Simulation summary

CdInPSe (space group R3m), -4.5% uniaxial strain along [0001], other dimensions held
functional: r²SCAN
energy relative to the unstrained cell: 19.72 meV/atom
uniaxial stress, positive in tension: -5.079 GPa

Ga2ZnAuLa (space group #119)
functional: optB88-vdW
density of states within about 0.2 eV of the Fermi level: 0.385 states/eV per atom

Cs2AcLaSe4 (space group P2/m)
functional: HSE
calculated band gap: 3.06 eV

Ti2GeO6 (space group P-31m)
functional: r²SCAN
hole mass (harmonic mean over directions): 1.004 m_e

VP4 (space group #15), -2.4% biaxial strain in the (100) plane, other dimensions held
functional: PET-OMat-S (machine-learned potential)
energy relative to the unstrained cell: 13.88 meV/atom
mean in-plane stress, positive in tension: -6.232 GPa

MnBaKCsBr6 (space group #156)
functional: MACE-MPA-0 (machine-learned potential)
energy of formation: -1.74 eV/atom

PbSnLa6O4 (space group #65)
functional: HSE
volume: 23.6 Å³/atom

Al2ScYN4 (space group #12), +3% biaxial strain in the (001) plane
functional: r²SCAN
volume: 11.0 Å³/atom

antiperovskite AlGd3C, -3.6% biaxial strain in the (001) plane
functional: SevenNet-0 (machine-learned potential)
remark: without LO-TO splitting
top optical phonon: 514 cm-1

Ga4NAs3 (space group Amm2), on the lattice of Al4NAs3
functional: LDA
density of states within about 0.2 eV of the Fermi level: 0.131 states/eV per atom

Zr2S2SeTe (space group P3m1), +1.5% biaxial strain in the (0001) plane
functional: r2SCAN+D3(BJ)
volume: 25.9 Å³/atom

SnAu (space group #11)
functional: r²SCAN
density of states within about 0.2 eV of the Fermi level: 0.395 states/eV per atom
mean Fermi velocity: 10.72 10⁵ m/s

CrWHf4 (space group #123)
functional: SCAN+rVV10
calculated band gap: 0.00 eV

VAlO4 (space group #216), at 1.5 GPa
functional: SCAN+rVV10
volume: 20.6 Å³/atom

Pb4MgSe5 (space group #71)
functional: r²SCAN
volume: 27.8 Å³/atom

PbGe3 (space group #122)
functional: HSE
volume: 26.9 Å³/atom

Ga4CaBaO8 (space group #44), at 5 GPa
functional: r²SCAN
longest distance from Ba to its first shell of neighbours: 2.966 Å
change in volume: -4.716 %

Co4Mn3Ge (space group #139), -0.8% biaxial strain in the (100) plane
functional: GGA-PBEsol
net moment: 1.62 μB/atom

KCsSbH (space group #156)
functional: GGA-PBEsol
remark: without LO-TO splitting
top optical phonon: 1600 cm-1

Ba2Sb2S5 (space group #14)
functional: GW (G0W0@r2SCAN)
calculated band gap: 2.28 eV

full-Heusler Co2MnSi, +1% biaxial strain in the (001) plane, other dimensions held
functional: HSE
lowest optical phonon at the zone centre (negative if imaginary): 261.9 cm⁻¹

MgCaGe3 (space group #31)
functional: LDA
volume: 23.8 Å³/atom

GaAlZn4Ba2Ge2 (space group #38)
functional: GGA-PBEsol
volume: 21.1 Å³/atom

Hg5CdTe6 (space group #156), +0.8% uniaxial strain along [0001]
functional: r²SCAN
energy relative to the unstrained cell: 0.361 meV/atom
uniaxial stress, positive in tension: 0.414 GPa